Relaxed structures from a DFT study of Bi on Al's site in Al4Sb3As (P-43m)

They can include metastable forms and reference structures, such as a clean host or a free molecule. Learned potentials proposed many of the starting structures, and made any amorphous part.

A periodic cell (Al23As6BiSb18, charge -1, net moment 1 μB), relaxed in HSE06:
48
Lattice="-6.0351 -6.0351 6.0351 -6.0351 6.0351 6.0351 -6.0351 0 -12.0703" pbc="T T T"
Al -7.504 1.44 -7.491
Sb -8.825 -2.81 -6.146
As -5.985 0.054 -6.062
As -12.064 -0.007 -6.035
Sb -9.064 2.998 -6.037
Bi -10.737 -4.47 -4.721
Al -13.523 -1.44 -4.578
Al -7.372 -1.357 -4.552
Al -10.62 1.443 -4.594
Al -4.564 1.464 -4.611
Sb -3.05 -0.028 -3.071
Sb -6.036 -3.02 -2.999
Sb -9.044 0.005 -3.025
Sb -12.065 2.995 -3.04
Sb -12.147 -2.81 -2.802
Al -4.578 -1.463 -1.46
Al -13.487 1.429 -1.459
Al -7.483 1.447 -1.463
Al -10.63 4.575 -1.451
Al -10.554 -1.362 -1.339
Sb -9.006 -3.008 0.021
As -6.036 -0.023 -0.037
Sb -9.077 2.991 -0.01
As -12.063 0.032 0.062
Al -13.508 -1.465 1.449
Al -4.574 1.412 1.38
Al -7.507 4.547 1.433
Al -7.448 -1.449 1.473
Al -10.611 1.45 1.498
Sb -6.044 2.924 2.935
Sb -12.053 -3.025 3.011
Sb -6.024 -3.046 3.048
Sb -9.042 -0.019 3.03
Sb -3.01 -0.007 2.968
Sb -15.003 -0.062 3.101
Al -7.514 -4.658 4.541
Al -4.609 4.456 4.495
Al -10.603 -1.472 4.594
Al -4.572 -1.44 4.571
Al -13.485 1.429 4.622
Al -7.478 1.442 4.591
As -6.285 5.681 5.774
Sb -9.01 -3.046 6.026
Sb -9.13 2.925 6.026
As -12.072 -0.052 6.056
Al -10.661 1.402 7.508
Al -7.568 4.452 7.453
Sb -9.075 -0.004 9.073

A periodic cell (Al23As6BiSb18, charge -2), relaxed in HSE06:
48
Lattice="-6.0351 -6.0351 6.0351 -6.0351 6.0351 6.0351 -6.0351 0 -12.0703" pbc="T T T"
Al -10.584 -1.437 -7.475
Al -7.462 1.437 -7.453
Sb -8.834 -2.811 -6.101
As -12.06 -0.009 -6.011
As -5.955 0.032 -6.028
Sb -9.009 2.994 -5.98
Bi -11.232 -4.208 -5.186
Al -10.62 1.454 -4.573
Al -4.545 1.462 -4.571
Al -13.526 -1.43 -4.534
Al -7.366 -1.366 -4.513
Sb -15.123 0.027 -2.964
Sb -9.035 0.023 -2.992
Sb -2.978 0.063 -2.982
Sb -12.024 2.995 -2.956
Sb -6.031 -3.023 -2.945
Sb -12.144 -2.809 -2.788
Al -4.533 -1.445 -1.45
Al -10.515 4.647 -1.474
Al -13.484 1.432 -1.402
Al -7.466 1.479 -1.436
Al -10.559 -1.364 -1.32
Sb -9.005 -3.014 0.027
As -6.015 -0.003 -0.036
Sb -9.059 3.013 0.027
As -12.071 0.018 0.105
Al -4.559 1.434 1.384
Al -7.464 -1.415 1.454
Al -10.62 1.476 1.51
Al -7.507 4.575 1.497
Al -13.573 -1.385 1.572
Sb -12.058 -3.009 3.017
Sb -6.035 -2.973 3.027
Sb -2.995 0.021 2.985
Sb -15.18 0.157 2.952
Sb -6.021 2.93 2.96
Sb -9.045 0.009 3.053
Al -4.552 4.428 4.539
Al -10.64 -1.436 4.611
Al -13.559 1.363 4.588
Al -7.466 1.463 4.625
Al -7.387 -4.542 4.69
As -6.406 5.481 5.68
Sb -9.043 -2.976 6.037
As -12.106 -0.025 6.076
Sb -9.126 2.93 6.078
Al -10.691 1.419 7.532
Al -7.544 4.423 7.539

A periodic cell (Al23As6BiSb18, charge +2), relaxed in DD-RSH-CAM:
48
Lattice="-6.0351 -6.0351 6.0351 -6.0351 6.0351 6.0351 -6.0351 0 -12.0703" pbc="T T T"
Al -7.534 1.373 -7.432
Sb -8.907 -2.889 -6.208
As -6.014 0.012 -6.016
Sb -9.062 3.02 -6.027
Al -10.62 1.435 -4.584
Al -4.569 1.462 -4.567
Bi -10.584 -4.534 -4.548
Al -7.434 -1.419 -4.538
Sb -9.052 0.002 -3.025
Sb -3.027 -0.019 -3.023
Sb -12.06 3.023 -3.028
Sb -6.029 3.012 -3.004
Sb -12.244 -2.885 -2.871
Al -13.458 1.375 -1.496
Al -10.568 -1.415 -1.406
Al -4.592 -1.442 -1.442
Al -7.48 1.441 -1.449
Al -10.66 4.541 -1.393
Sb -9.048 -3.026 0.007
As -12.036 0.017 0.02
As -6.039 -0.002 -0.005
Sb -9.032 3.012 0.005
Al -13.454 -1.495 1.395
Al -7.484 -1.44 1.439
Al -4.614 1.456 1.437
Al -7.48 4.596 1.446
Al -1.499 -1.491 1.473
Al -10.587 1.459 1.472
Sb -6.044 -3.019 3
Sb -9.044 -0.014 3.018
Sb -3.036 0.009 2.998
Sb -12.052 3.01 3.02
Sb -6.054 3.013 3.007
Sb -14.951 -0.148 3.142
Al -7.536 -4.544 4.537
Al -4.653 -1.409 4.538
Al -4.562 4.544 4.539
Al -10.621 -1.439 4.581
Al -13.459 1.485 4.639
Al -7.495 1.45 4.573
As -6.132 5.949 5.94
Sb -9.077 -3.023 6.03
As -6.039 0.018 6.032
Sb -9.062 3.01 6.017
As -12.05 -0.005 6.051
Al -7.536 -1.41 7.414
Al -10.621 1.463 7.478
Sb -9.064 0.006 9.044

A periodic cell (Al23As6BiSb18, charge +1, net moment 1 μB), relaxed in DD-RSH-CAM:
48
Lattice="-6.0351 -6.0351 6.0351 -6.0351 6.0351 6.0351 -6.0351 0 -12.0703" pbc="T T T"
Al -7.53 1.407 -7.464
Sb -8.882 -2.852 -6.189
As -6.02 0.03 -6.04
Sb -9.073 3.014 -6.035
Bi -10.637 -4.567 -4.606
Al -10.627 1.437 -4.592
Al -4.584 1.467 -4.597
Al -7.42 -1.399 -4.549
Sb -3.058 -0.031 -3.064
Sb -9.053 0.006 -3.029
Sb -12.072 3.015 -3.039
Sb -6.031 3.01 -3.016
Sb -12.212 -2.852 -2.849
Al -4.593 -1.455 -1.452
Al -13.477 1.401 -1.481
Al -7.487 1.446 -1.456
Al -10.566 -1.399 -1.39
Al -10.659 4.556 -1.419
Sb -9.038 -3.02 0.012
As -12.052 0.021 0.027
As -6.044 -0.013 -0.023
Sb -9.062 3.001 -0.007
Al -13.481 -1.484 1.41
Al -7.474 -1.446 1.448
Al -4.606 1.432 1.406
Al -7.498 4.568 1.435
Al -10.604 1.454 1.475
Sb -6.046 -3.032 3.015
Sb -9.051 -0.021 3.018
Sb -3.034 0 2.981
Sb -12.064 3.01 3.021
Sb -6.06 2.97 2.971
Sb -14.947 -0.128 3.154
Al -7.558 -4.592 4.514
Al -4.627 -1.419 4.548
Al -4.589 4.508 4.508
Al -10.622 -1.453 4.585
Al -7.494 1.438 4.576
Al -13.463 1.473 4.64
As -6.23 5.833 5.839
Sb -9.061 -3.032 6.022
As -6.042 0.005 6.029
Sb -9.102 2.965 6.012
As -12.063 -0.028 6.057
Al -7.522 -1.423 7.441
Al -10.646 1.429 7.489
Al -7.565 4.505 7.475
Sb -9.071 0 9.05

A periodic cell (Al23As6BiSb18), relaxed in DD-RSH-CAM with forces of up to 0.12 eV/Å left:
48
Lattice="-6.0351 -6.0351 6.0351 -6.0351 6.0351 6.0351 -6.0351 0 -12.0703" pbc="T T T"
Al -7.519 1.45 -7.491
Sb -8.885 -2.838 -6.131
As -6.02 0.054 -6.063
Sb -9.072 3.018 -6.029
Bi -10.698 -4.622 -4.666
Al -7.404 -1.372 -4.557
Al -10.627 1.443 -4.591
Al -4.594 1.475 -4.624
Sb -3.076 -0.023 -3.092
Sb -6.031 -3.013 -3.011
Sb -15.101 0.01 -3
Sb -9.047 0.015 -3.024
Sb -12.068 3.02 -3.038
Sb -12.152 -2.837 -2.849
Al -4.576 -1.462 -1.456
Al -13.488 1.445 -1.453
Al -7.483 1.458 -1.46
Al -10.567 -1.378 -1.371
Al -10.638 4.581 -1.437
Sb -9.024 -3.002 0.022
As -12.062 0.035 0.04
As -6.042 -0.019 -0.04
Sb -9.074 2.996 -0.01
Al -13.499 -1.462 1.439
Al -4.594 1.413 1.381
Al -7.504 4.545 1.447
Al -7.463 -1.437 1.465
Al -10.613 1.458 1.484
Sb -12.058 -3.021 3.013
Sb -6.041 -3.03 3.032
Sb -9.049 -0.008 3.03
Sb -3.023 0 2.972
Sb -6.044 2.936 2.953
Sb -14.947 -0.073 3.157
Al -7.564 -4.622 4.503
Al -4.597 4.489 4.494
Al -10.609 -1.46 4.595
Al -4.592 -1.422 4.562
Al -7.485 1.445 4.592
Al -13.454 1.475 4.653
As -6.324 5.719 5.735
Sb -9.037 -3.032 6.027
As -6.038 -0.003 6.035
Sb -9.129 2.934 6.03
As -12.07 -0.05 6.072
Al -7.504 -1.424 7.481
Al -10.666 1.402 7.508
Al -7.575 4.485 7.457

A periodic cell (Al23As6BiSb18, charge -1, net moment 1 μB), relaxed in DD-RSH-CAM:
48
Lattice="-6.0351 -6.0351 6.0351 -6.0351 6.0351 6.0351 -6.0351 0 -12.0703" pbc="T T T"
Al -7.513 1.432 -7.5
Sb -8.816 -2.803 -6.153
As -5.988 0.06 -6.064
As -12.068 -0.008 -6.034
Sb -9.059 2.994 -6.035
Bi -10.731 -4.493 -4.715
Al -13.522 -1.442 -4.58
Al -10.627 1.442 -4.596
Al -4.568 1.468 -4.611
Al -7.363 -1.352 -4.55
Sb -3.05 -0.024 -3.074
Sb -6.032 -3.022 -2.998
Sb -9.049 0.003 -3.032
Sb -12.068 2.995 -3.035
Sb -12.149 -2.803 -2.792
Al -4.579 -1.456 -1.46
Al -13.489 1.421 -1.458
Al -7.487 1.444 -1.465
Al -10.638 4.581 -1.449
Al -10.545 -1.357 -1.329
Sb -9.001 -3.01 0.029
As -6.037 -0.017 -0.04
Sb -9.08 2.992 -0.015
As -12.062 0.033 0.062
Al -13.507 -1.462 1.444
Al -4.575 1.416 1.378
Al -7.509 4.545 1.43
Al -7.444 -1.441 1.472
Al -10.609 1.448 1.497
Sb -6.047 2.925 2.935
Sb -12.058 -3.026 3.012
Sb -6.027 -3.046 3.047
Sb -9.039 -0.017 3.033
Sb -3.017 -0.018 2.962
Sb -14.997 -0.063 3.107
Al -7.512 -4.657 4.541
Al -4.602 4.453 4.496
Al -10.605 -1.471 4.594
Al -4.578 -1.441 4.573
Al -13.478 1.433 4.629
Al -7.476 1.447 4.595
As -6.278 5.685 5.779
Sb -9.009 -3.045 6.021
Sb -9.135 2.925 6.023
As -12.073 -0.056 6.057
Al -10.665 1.402 7.507
Al -7.566 4.448 7.453
Sb -9.076 -0.009 9.068

A periodic cell (Al23As6BiSb18, charge -2), relaxed in DD-RSH-CAM:
48
Lattice="-6.0351 -6.0351 6.0351 -6.0351 6.0351 6.0351 -6.0351 0 -12.0703" pbc="T T T"
Al -10.584 -1.435 -7.475
Al -7.461 1.433 -7.452
Sb -8.83 -2.81 -6.1
As -12.061 -0.011 -6.012
As -5.954 0.032 -6.028
Sb -9.007 2.993 -5.979
Bi -11.227 -4.216 -5.18
Al -10.622 1.453 -4.574
Al -4.545 1.462 -4.571
Al -13.527 -1.429 -4.534
Al -7.362 -1.363 -4.51
Sb -15.124 0.029 -2.964
Sb -9.035 0.024 -2.993
Sb -2.977 0.063 -2.981
Sb -12.023 2.994 -2.954
Sb -6.032 -3.026 -2.944
Sb -12.142 -2.808 -2.784
Al -10.515 4.65 -1.476
Al -4.534 -1.444 -1.45
Al -13.482 1.428 -1.401
Al -7.466 1.479 -1.437
Al -10.555 -1.361 -1.316
Sb -9.003 -3.016 0.028
As -6.016 -0.001 -0.037
Sb -9.06 3.014 0.025
As -12.071 0.017 0.107
Al -4.56 1.435 1.383
Al -7.463 -1.413 1.454
Al -10.62 1.475 1.509
Al -7.507 4.575 1.495
Al -13.575 -1.382 1.572
Sb -15.191 0.166 2.941
Sb -12.059 -3.007 3.016
Sb -6.036 -2.974 3.029
Sb -2.995 0.021 2.985
Sb -6.021 2.931 2.96
Sb -9.045 0.009 3.054
Al -4.548 4.426 4.538
Al -10.641 -1.435 4.612
Al -13.563 1.361 4.584
Al -7.465 1.463 4.626
Al -7.387 -4.546 4.689
As -6.406 5.476 5.681
Sb -9.04 -2.976 6.036
As -12.109 -0.024 6.074
Sb -9.127 2.93 6.077
Al -10.694 1.419 7.53
Al -7.545 4.421 7.542
